First-principles data

GGA-PBEsol run on Cl diffusion along the coincidence interface of W(001) with TiN(001), domain-matched at 8:9 surface unit cells, 45° twist, TiN carrying strains of -0.2% and -0.2% (remark: the same calculation in r2SCAN missed its lab check; an idealized interface; may depend on the cell's width) finished: Cl interstitial/interstitialcy migration energy, [-100] direction = 2.72 eV
r²SCAN run on Cl diffusion along the coherent interface of Ir(111) with Ru(0001), domain matching at 1:1 surface unit cells, 0° twist, Ru carrying strains of 0.5% and 0.5% (remark: this method missed its lab check; an idealized interface; the defect probably lies lower away from the interface) finished: Cl interstitial/interstitialcy migration energy, [-101] direction = 1.11 eV, Cl interstitial/interstitialcy migration energy, [1-21] direction = 1.11 eV